First-principles data

tBuNH2 adsorbed on bare Cu(111), molecular adsorption, coverage 1.14 nm⁻²
functional: r²SCAN+rVV10
shortest bond from adsorbate N to surface Cu: 2.10 Å
largest C-N bond length change upon adsorption: 0.024 Å